Al3GaN2PAs [Cm] was studied in r2SCAN+SOC, where its average DOS within approximately ±0.4 eV of the Fermi level equals 0.129 states/eV per atom and its E_mix (ref. Ga4N2PAs and Al4N2PAs, both I-42m) equals -5.337 meV atom⁻¹.
Ba3AlO5 [No. 140] was studied in DFT-HSE06, where its average DOS within approximately ±0.4 eV of the Fermi level equals 0.566 states/eV per atom.